Formula, Space group, System, Functional, Remark, Result
O interstitial near the amorphous SiO₂/amorphous InGaZnO₄ interface, -, "5.7 Å into the amorphous InGaZnO4 from interface 1, bonded to 1 In + 1 O + 1 Zn at charge +2, bonded to 2 Ga + 1 In + 1 Zn at charge -2, Fermi level at the VBM of amorphous InGaZnO4, against O2 molecules", HISS, one site in one model; includes a wider rearrangement of the stack; the defect moves or rebonds away from this site; not converged with the cell's size; its depth differs with its charge; not checked against measurements, formation energy (charge -2) 6.16 eV
single oxygen vacancy near the interface between (100)-oriented orthorhombic HfO₂ and the amorphous SiO₂ beneath it, -, "0.3 Å into the orthorhombic HfO2 from interface 1, total charge +2, reaction: H in the O vacancy + H on a nearby anion → the vacancy + H2", HISS, "one path at one site in one model; an end point may not be fully relaxed; the climb out of an intermediate well exceeds this barrier; more than one step, with one saddle converged; not checked against measurements", forward barrier 0.23 eV
hydroxylated (001) face of monoclinic-phase HfO₂ bearing 7.6 bridging OH groups per square nanometer, -, "surface Hf atom (bonded to 6 O, and to F of the adsorbate; 1.1 Å below the adsorbate-free surface's top heavy atom) beside intact adsorbed HF, θ = 0.95 nm⁻²", r2SCAN on r2SCAN+rVV10 geometries, "at best metastable, as a reacted form is lower", "Bader charge of Hf (ground state) 2.65 e; Bader charge of Hf (with the core hole, counting its charge) 2.80 e"
gaseous Sc(OH)(OEt)2, -, name: diethoxo(hydroxo)scandium, ωB97X-D3(BJ), -, shortest Sc-O distance (center to ligand) 1.872 Å; longest Sc-O distance (center to ligand) 1.886 Å; smallest O-Sc-O angle 118 degrees; largest O-Sc-O angle 121 degrees
amorphous In-Ga oxide (In:Ga = 1:2), -, "O atom (neighbours Ga at 1.91 Å (which has 4 O), Ga at 1.95 Å (4 O), In at 2.15 Å (5 O); 1.7 Å from the defect) at an O vacancy (charge +2; the missing O was bonded to 1 In and 2 Ga; nearest metals Ga at 1.8 Å, In at 2.1 Å, Ga at 2.6 Å, Ga at 3.2 Å and In at 3.3 Å)", r²SCAN, "not checked against measurements; a learned potential made the glass; includes a lasting rearrangement of the glass; without the cell's charged background, about 0.2 eV higher per unit of positive charge; with the core hole its sign may differ", initial-state O 1s binding-energy shift (relative to its element's mean in the defect-free film) 0.77 eV; initial-state O 1s binding-energy shift (relative to the same atom without the defect) 0.90 eV
•As(Ga2As) dangling bond near the Al₂O₃/GaAs(001) interface with As termination, -, "1.2 Å into the GaAs from interface 1, the upper As-terminated (001) face of GaAs against Al2O3, total charge 0, reaction: among the atoms of As• + HCl, a step that breaks Cl-H and forms As-H", LC-ωPBE + transition-state theory with a kT/h prefactor, one path at one site in one model; a more direct path may be much lower; not checked against measurements, log10 of the zero-point-corrected reverse rate per second (at 125 °C) -15.5; log10 of the zero-point-corrected reverse rate per second (at 400 °C) -3.6
B/Os(0001) (single adatom), -, -, transition-state theory on r2SCAN+rVV10, this method missed its lab check on barriers, rate per path of hopping in the easiest direction (25 °C) 220 s⁻¹; rate per path of hopping in the easiest direction (100 °C) 31000 s⁻¹; rate per path of hopping in the easiest direction (250 °C) 8.5e+06 s⁻¹; rate per path of hopping in the easiest direction (400 °C) 1.9e+08 s⁻¹
ZrC, Fm3̄m, "vacancy-mediated migration of Mn, replacing carbon, with a carbon-site vacancy as its partner", r²SCAN, not checked against measurements, solute-vacancy binding energy (positive if they attract) 0.24 eV
Ge, Fd3̄m, "F interstitial at the perfect screw (0°) dislocation, Burgers vector 1/2⟨110⟩, line along ⟨110⟩, core structure: glide set, reconstructed with a double period, one defect per 16.1 Å of line", HSE06 on r2SCAN geometries, not checked against measurements; an electronic state is unsure, "most stable charge state (at the core, Fermi level 48% of the way up the gap) 1 e; most stable charge state (in the bulk, Fermi level 48% of the way up the gap) -1 e; transition level above the bulk valence band (+1/-1, in the bulk) 0.14 eV"
reaction MoBr4(g) + 3 SiH4(g) → MoSi2(s) + SiBr4(g) + 6 H2(g), -, -, rev-vdW-DF2, "this method missed its lab check, putting depositions too far uphill", electronic reaction energy -3.99 eV; reaction free energy with each gas at 1 bar (200 °C) -5.30 eV; reaction free energy with each gas at 1 bar (300 °C) -5.54 eV; reaction free energy with each gas at 1 bar (400 °C) -5.79 eV
interstitial O atom near the interface of Al₂O₃ with GaN(0001), -, "3.8 Å into the amorphous Al2O3 from interface 1, the Ga face, (0001), of GaN against Al2O3, bonded to 2 Al + 1 Ga at charge 0, bonded to 2 Al + 1 Ga at charge -2", r²SCAN, one site in one model; a metastable level in HSE06; includes a wider rearrangement of the stack; the defect moves or rebonds away from this site; the same calculation in HSE06 missed its lab check, transition level above valence band of GaN (-1/-2) 0.16 eV
N₂H₄* → 2 NH₂* on CH₂CHCH₂-precovered Rh(211) (2.8 CH₂CHCH₂/nm²), -, slab cell with a surface area of 1.07 nm², optB88-vdW//rev-vdW-DF2, not checked against measurements, reaction energy (each species adsorbed separately) -1.69 eV
LaAlO₃ glass, -, "reaction Al-O + HCl → Al-Cl + H-O of one molecule with one Al-O bond, for cleavage of an individual 1.74 Å Al–O bond chosen for a low-lying transition state, target Al bearing 4 O, departing O shared by 2 Al and 1 La at 114° and 139° to that bond", r2SCAN+rVV10, a learned potential made the glass; other bonds change too; the molecule falls apart with no barrier; the attacked bond doesn't fully break, zero-point correction to the reaction energy (from the free gas and the empty glass) 0.16 eV
Al(N(CH3)2)2(EtCp) adsorbed on Al-terminated NiAl(100), -, -, optB88-vdW//rev-vdW-DF2, "the same calculation in rev-vdW-DF2 missed its lab check on binding energies; an adsorbate's ring lies on the surface, and has nearly left its metal; some starts fell apart, so it may be short-lived", harmonic free energy of adsorption at 10 Pa (200 °C) -2.56 eV; harmonic free energy of adsorption at 10 Pa (300 °C) -2.17 eV; harmonic free energy of adsorption at 10 Pa (400 °C) -1.79 eV
hydrolysis of Si(NH₂)₃–NHBH₂ (a cluster mimicking SiBN) at the Si–N bond promoted by H₃PO₄(aq), -, "associative attack at 1 molar etchant, with 3 more water molecules included explicitly", LC-ωPBE-D3(BJ)/SMD//B3LYP-D4, "this method missed its lab check; in ωB97M-V/SMD it lies below a neighboring minimum, so is no barrier from that side", "Gibbs energy of the third transition state relative to the separated reactants (H transfer, 25 °C) -66.1 kJ/mol"
pristine Pt(111) surface, -, "reaction OMe* + H* → MeOH (ligand's removal by adsorbed hydrogen; following MeOH → OMe* + H*), in-plane supercell area 1.07 nm²", rev-vdW-DF2//r2SCAN+rVV10, not checked against measurements; its electronic state is in doubt, "activation barrier 0.22 eV; reverse barrier (from the adsorbed products) 0.80 eV; overall barrier (largest rise from any state to a later one, desorption included) 0.53 eV"
stack of 5 MoSe₂ monolayers arranged as AbA BcB AbA CaC AbA, -, "stacking listed bottom to top, anions in uppercase", LDA, not checked against measurements, spacing between the facing atomic planes of layers 1 and 2 (from the bottom) 3.039 Å; spacing between the facing atomic planes of layers 2 and 3 (from the bottom) 3.047 Å; spacing between the facing atomic planes of layers 3 and 4 (from the bottom) 3.049 Å; spacing between the facing atomic planes of layers 4 and 5 (from the bottom) 3.042 Å
cubic BAs, -, "interstitial W atom, defect conc. 1E20/cm³, charge 0", r2SCAN + T-matrix and Boltzmann transport, "this method missed its lab check; rough, as a distortion around the defect is nearly unstable", reduction of the lattice thermal conductivity at 300 K 95 %; added thermal resistivity at 300 K 13 m K/kW
p(2×2) asymmetric-dimer phase of clean Si₀.₅Ge₀.₅(100), -, "surface Si atom (bonded to 2 Si and Ge, and to O of the adsorbate; 0.7 Å below the adsorbate-free surface's top heavy atom) beside intact adsorbed iPrOH, θ = 0.82 nm⁻²", HSE06 ΔSCF on r2SCAN+rVV10 geometries, one random arrangement of the alloy, "core-level Si 2p3/2 binding energy (from the vacuum level of the adsorbate-free surface, calibrated to one measured line) 105.12 eV; core-level Si 2p3/2 binding-energy shift (relative to the substrate's own line) 0.89 eV"
the reaction Ru(tmm)(CO)3(g) + 6 AlH3(N(CH3)3)(g) → RuAl6(s) + 6 N(CH3)3(g) + 4/3 CH3CHCH2(g) + 3 CO(g) + 8 H2(g), -, tmm: trimethylenemethane, ωB97M-V with measured sublimation enthalpies and rev-vdW-DF2's formation energy of the solid, this method missed its lab check, reaction enthalpy at 298 K -0.83 eV
"W(CO)6 adsorbed on hydroxylated rutile SnO2(110), with 4.7 terminal OH and 4.7 bridging OH per nm²", -, "coverage 0.78 per nm², intact", r2SCAN+rVV10, -, "shortest hydrogen bond (O-H···O, from the surface's H to the acceptor) 2.27 Å"
a free-standing (110) film of 6 cation layers cut from rutile (P42/mnm) TiO2, -, "2×1 cell, bare, doped with 1 Ca for Ti and 1 O vacancy per 38 Å² cell, dopants in the outermost cation layer", LDA on r2SCAN+rVV10 geometries, the same calculation in r2SCAN+rVV10 missed its lab check, segregation energy from the film's middle (negative if favorable) -1.323 eV per Ca
an O vacancy with added N near the interface of Al2O3 on In0.5Ga0.5As(110), -, "0.3 Å into the amorphous Al2O3 from interface 1, the upper (110) face of In0.5Ga0.5As against Al2O3", r²SCAN, one site in one model; includes a wider rearrangement of the stack; not checked against measurements, "passivation reaction energy (negative if exothermic) exchanging atoms with N2 molecules (Fermi level at mid-gap of In0.5Ga0.5As) -0.95 eV; passivation reaction energy (negative if exothermic) from NH3, releasing 3/2 H2 (Fermi level at mid-gap of In0.5Ga0.5As) 0.04 eV"
ligand redistribution WBr₅(g) + SiH(CH₃)₃(g) → WHBr₄(g) + SiBr(CH₃)₃(g), -, -, transition-state theory with Eckart tunneling on PBE0-D3(BJ)//ωB97X-D3(BJ), not checked against measurements; strong spin-orbit coupling is left out, "log10 of the rate constant in cm³ molecule⁻¹ s⁻¹ (100 °C, high-pressure limit) -17.4; log10 of the rate constant in cm³ molecule⁻¹ s⁻¹ (200 °C, high-pressure limit) -17.1; log10 of the rate constant in cm³ molecule⁻¹ s⁻¹ (300 °C, high-pressure limit) -16.8; log10 of the rate constant in cm³ molecule⁻¹ s⁻¹ (400 °C, high-pressure limit) -16.6"
SiO₂ on the polar planes of SiC (4H polytype), -, added C atom (bonded to 1 C at 1.47 Å and 3 Si at 1.78 to 1.84 Å; 6.6 Å into the 4H-SiC from the interface at the Si face (0001) of 4H-SiC) at interstitial C (charge -2; 6.6 Å into the 4H-SiC from the interface at the Si face (0001) of 4H-SiC) in a stack, r2SCAN ΔSCF on HSE06 geometries, atoms' shifts narrowly missed their lab check; one small model of the interface, core-level C 1s binding-energy shift (relative to the mean line inside the 4H-SiC without the defect) -1.71 eV
amorphous In-Ga mixed oxide with a molar In-to-Ga ratio of 1:5, -, "In atom (with a share of the trapped electrons; neighbours O at 2.10, 2.12, 2.15 and 2.24 Å; nearest metal Ga at 2.62 Å; 5.06 Å from the defect) at interstitial H (charge -1; as a hydroxyl; nearest metals In at 2.5 Å, Ga at 2.6 Å, Ga at 2.6 Å, In at 3.0 Å and Ga at 3.2 Å)", r²SCAN, "such values missed their lab check, which had only other elements; a learned potential made the glass; metals trap two of the electrons, and in HSE06 such forms are almost never as stable as charge +1", quadrupole coupling C_Q of ¹¹⁵In -281 MHz; field-gradient asymmetry η 0.84
a single Cu adatom at an A step (with a square microfacet) of Zr(0001), -, -, RPBE, the same calculation in r2SCAN+rVV10 missed its lab check on metal adatoms; the slab's magnetism may be an artefact, "adsorption energy at the step's foot, from the free atom (negative if bound) -3.531 eV"
an O vacancy near the interface of orthorhombic Hf0.5Zr0.5O2(100) on amorphous Al2O3, -, "0.1 Å into the orthorhombic Hf0.5Zr0.5O2 from interface 2, at a site bonded to 1 Al + 1 Hf + 1 Zr", r²SCAN, one site in one model; shallow levels aren't counted, stable charge with the Fermi level at the VBM of orthorhombic Hf0.5Zr0.5O2 2 e; stable charge with the Fermi level at the CBM of orthorhombic Hf0.5Zr0.5O2 0.00 e
substitutional As at a lattice site 3.4 Å below the ferromagnetic Ni(100) surface, -, -, BEEF-vdW on rescaled rev-vdW-DF2 geometries, the same calculation in rev-vdW-DF2 missed its lab check on pure metals, "substitution energy (As taken from gaseous AsH3 minus 3/2 H2, Ni returned to ferromagnetic solid Ni) -1.15 eV; segregation energy (from the like site 5.2 Å deep, negative if this site is favored) 0.02 eV"
InP, -, "missing P atom complexed with Mg incorporated on the In sublattice, q = +1, S = 1/2, approximately C_3v symmetry", r2SCAN on HSE06 geometries, this charge is never the stable one, net spin on all the In atoms 0.65 electrons; net spin on all the Mg atoms 0.04 electrons; net spin on all the P atoms 0.31 electrons
single oxygen vacancy near the interface between (100)-oriented orthorhombic HfO₂ and the amorphous Al₂O₃ beneath it, -, "5.9 Å into orthorhombic HfO₂ from interface 1, site bonded to 3 Hf", r²SCAN, one site in one model; the same calculation in HSE06 missed its lab check, effective correlation energy U (charge 0) 1.05 eV; effective correlation energy U (charge -1) -0.12 eV
RuSi, Pm-3m, Li on Ru's site, RPBE on r2SCAN geometries, not checked against measurements, solution energy (against bulk Li and bulk Ru) 1.63 eV